DFT results

Q: What does DFT-PBEsol give for La$_{7}$ThTa$_{7}$SiO$_{32}$ in #1?
A: The shear elastic modulus is 65 GPa and the modulus of elasticity in tension is 169 GPa.

Q: What does r2SCAN+rVV10 give for Sr2P2S6 in P21/c?
A: The shear elastic modulus is 18 GPa and the modulus of elasticity in tension is 46 GPa.

Task: estimate the DFT-r2SCAN result for Sc2SbSe in Pbam.
Answer: shear elastic modulus 48 GPa and modulus of elasticity in tension 120 GPa

Task: estimate the DFT-r2SCAN result for ScGa3O6 in R3.
Answer: shear elastic modulus 92 GPa and modulus of elasticity in tension 241 GPa

Q: What does DFT-r2SCAN give for Pd$_{9}$Au$_{2}$Hg$_{2}$InSb$_{2}$ in #38?
A: The shear elastic modulus is 34 GPa and the modulus of elasticity in tension is 95 GPa.

Task: estimate the DFT-r2SCAN result for delta-Pd$_{2}$Al$_{3}$.
Answer: shear elastic modulus 74 GPa and modulus of elasticity in tension 189 GPa

Task: estimate the r2SCAN+rVV10 result for CaAg$_{2}$SiSe$_{4}$ in #23.
Answer: shear elastic modulus 12 GPa and modulus of elasticity in tension 34 GPa

Q: What does DFT-r2SCAN give for LiIr2Sn2Ge2 in R-3m?
A: The shear elastic modulus is 20 GPa and the modulus of elasticity in tension is 57 GPa.

Task: estimate the DFT-r2SCAN result for TaGe in P213.
Answer: shear elastic modulus 99 GPa and modulus of elasticity in tension 252 GPa

Q: What does r2SCAN+rVV10 give for BaIr$_{4}$Al$_{4}$ in #129?
A: The shear elastic modulus is 55 GPa and the modulus of elasticity in tension is 133 GPa.

Task: estimate the DFT-PBEsol result for VNiB3 in Cmcm.
Answer: shear elastic modulus 179 GPa and modulus of elasticity in tension 446 GPa

Q: What does DFT-r2SCAN give for Pm$_{8}$Al$_{3}$N$_{6}$ in #10?
A: The shear elastic modulus is 71 GPa and the modulus of elasticity in tension is 176 GPa.

Q: What does DFT-r2SCAN give for BaPd$_{6}$O$_{8}$ in #225?
A: The shear elastic modulus is 37 GPa and the modulus of elasticity in tension is 102 GPa.

Task: estimate the r2SCAN+rVV10 result for K$_{6}$FeSb$_{5}$S$_{12}$ in #5.
Answer: shear elastic modulus 9 GPa and modulus of elasticity in tension 23 GPa

Task: estimate the r2SCAN+rVV10 result for CsRh4Pd4Zn2As4 in P4/mmm.
Answer: shear elastic modulus 44 GPa and modulus of elasticity in tension 114 GPa

Q: What does DFT-r2SCAN give for Li4Zn3S5 in R3m?
A: The shear elastic modulus is 24 GPa and the modulus of elasticity in tension is 63 GPa.

Task: estimate the DFT-r2SCAN result for Zn$_{4}$Ta$_{2}$O$_{9}$ in #60.
Answer: shear elastic modulus 56 GPa and modulus of elasticity in tension 151 GPa

Q: What does DFT-r2SCAN give for Sr$_{5}$Pb$_{3}$F in #140?
A: The shear elastic modulus is 22 GPa and the modulus of elasticity in tension is 53 GPa.

Q: What does r2SCAN+rVV10 give for Rh$_{2}$SnTe in #4?
A: The shear elastic modulus is 31 GPa and the modulus of elasticity in tension is 87 GPa.

Q: What does DFT-r2SCAN give for MgO (magnesium monoxide) in #187?
A: The shear elastic modulus is 102 GPa and the modulus of elasticity in tension is 254 GPa.
In experiments on MgO (Fm-3m), the shear modulus is 130.8 GPa. In experiments on MgO (cubic, Fm-3m), the Young's modulus is 320 GPa.

Q: What does DFT-r2SCAN give for Gd$_{2}$Bi$_{4}$O$_{9}$ in #87?
A: The shear elastic modulus is 26 GPa and the modulus of elasticity in tension is 66 GPa.

Q: What does DFT-r2SCAN give for CaTe$_{2}$O$_{7}$ in #152?
A: The shear elastic modulus is 77 GPa and the modulus of elasticity in tension is 187 GPa.

Q: What does DFT-r2SCAN give for KInO2 in Pbca?
A: The shear elastic modulus is 23 GPa and the modulus of elasticity in tension is 57 GPa.

Task: estimate the r2SCAN+rVV10 result for CaAg$_{2}$SiS$_{4}$ in #23.
Answer: shear elastic modulus 16 GPa and modulus of elasticity in tension 43 GPa